DFT results

Crystal & Space group & System & Theory & V/N [Å3/atom] \\
\hline
MgNaRbO$_{2}$ & C2/c & biaxial ε$_{∥}$ = +3%, (001) plane & AM05 & 17.0 \\
CdZn$_{3}$SeS$_{2}$Te & Cm & - & PBEsol & 23.4 \\